DFT results

crystal & symmetry & method & free-carrier plasma frequency [eV] & √⟨v_F²⟩ [×10⁵ m/s] & product of electrical resistivity ρ and carrier mean free path λ [×10⁻¹⁶ Ω m²] & ωp,min [eV] & ωp,max [eV] & product of bulk resistivity and mean free path (ρ0λ) along the optimal axis [×10⁻¹⁶ Ω m²] \\
\hline
hexagonal BaIr & P6_3/mmc & r2SCAN meta-GGA & 4.91 & 8.07 & 19.4 & 1.72 & 8.16 & 7.74 \\
rhombohedral TlPu3Br8 & R-3m & r²SCAN+U & 0.42 & 0.64 & 227 & 0.02 & 0.52 & 151 \\
monoclinic CsPd2Cl8 & P2/m & r²SCAN+rVV10 & 2.60 & 8.50 & 61.7 & 0.11 & 4.50 & 20.6 \\
orthorhombic Zr3Ni & Cmcm & r2SCAN meta-GGA & 2.65 & 2.18 & 16.8 & 2.20 & 3.04 & 13.4 \\